DFT results

formula & space group & system & method & remark & specific surface energy [J m-2] \\
\hline
La$_{2}$AgSi & P2$_{1}$/m & (010) surface plane, 4.4 Å thick & r2SCAN+rVV10 & - & 0.97 \\
ZrTiAs$_{2}$ & P$\bar{3}$m1 & (11$\bar{2}$0) surface plane, 9.2 Å thick & SevenNet-l3i5 (machine-learned potential) & - & 1.22 \\
PdAuAgCu & P4mm & (110) surface plane, 6.1 Å thick & DFT (PBEsol) & - & 1.49 \\
Sr$_{2}$PdIn$_{2}$ & C2/m & (001) surface plane, 11.0 Å thick & DFT (r2SCAN) & - & 0.66 \\
SrCuBi & P$\bar{6}$m2 & (11$\bar{2}$0) surface plane, 9.1 Å thick & r2SCAN+rVV10+SOC & doubtful: it includes the strain energy of another functional's geometry & 0.86 \\
SrAu$_{2}$Al$_{2}$ & I4/mmm & (100) surface plane, 4.3 Å thick & hybrid DFT (HSE06) & doubtful: it includes the strain energy of another functional's geometry & 1.07 \\
PdAg$_{3}$ & P6$_{3}$/mmc & (10$\bar{1}$1) surface plane, 10.1 Å thick & DFT (PBEsol) & - & 1.33 \\
La5AgIn4 & P4/mmm & (101) surface, 10.9 Å film & hybrid DFT (HSE06) & doubtful: it includes the strain energy of another functional's geometry & 1.08 \\
Cs$_{2}$WO$_{2}$F$_{4}$ & C2/m & (010) surface plane, 12.3 Å thick & MS0 & doubtful: it includes the strain energy of another functional's geometry & 0.21 \\
Na$_{3}$BrI$_{2}$ & I4/mmm & (110) surface plane, 15.7 Å thick & DFT (r2SCAN) & - & 0.12 \\
Ti$_{2}$TaW$_{2}$Mo$_{4}$ & C2/m & (100) surface plane, 6.4 Å thick & DFT (PBEsol) & - & 3.36 \\
Rh5Sn & Cmmm & (010) surface, 5.8 Å film & DFT (r2SCAN) & - & 2.60 \\
Mg$_{2}$Cd$_{3}$Te$_{5}$ & Imm2 & (100) surface plane, 9.2 Å thick & TM & doubtful: it includes the strain energy of another functional's geometry & 0.33 \\
RbSnCl$_{2}$I & P$\bar{1}$ & (110) surface plane, 9.2 Å thick & DFT (PBEsol) & - & 0.09 \\
perovskite yttrium scandate & - & (001) surface plane, 5.4 Å thick & hybrid DFT (HSE06) & - & 1.45 \\
La$_{2}$AgCu & Pmn2$_{1}$ & (100) surface plane, 4.7 Å thick & BEEF-vdW & doubtful: it includes the strain energy of another functional's geometry & 0.87 \\
Mg$_{8}$La & I4/mmm & (110) surface plane, 6.8 Å thick & HSEsol & doubtful: it includes the strain energy of another functional's geometry & 0.77 \\
YCu$_{2}$Ga$_{2}$ & P4/nmm & (100) surface plane, 8.1 Å thick & DFT (PBEsol) & - & 1.45 \\
Rb2PdCl3I & Amm2 & (110) surface, 10.3 Å film & hybrid DFT (HSE06) & - & 0.15 \\
LaInOSe2 & P4/nmm & (100) surface, 8.2 Å film & N12 & doubtful: it includes the strain energy of another functional's geometry & 0.32 \\
ScZr4In5 & P4/mmm & (101) surface, 9.3 Å film & HSE03 & doubtful: it includes the strain energy of another functional's geometry & 1.54 \\
TaNb$_{2}$Mo$_{3}$ & Cmmm & (010) surface plane, 6.9 Å thick & r2SCAN+rVV10 & - & 3.04 \\
RbHgF$_{2}$Br & P2$_{1}$/m & (010) surface plane, 4.8 Å thick & DFT (r2SCAN) & - & 0.16 \\
RuNi$_{3}$Cu$_{2}$ & P3m1 & (11$\bar{2}$0) surface plane, 5.1 Å thick & DFT (r2SCAN) & doubtful & 2.28 \\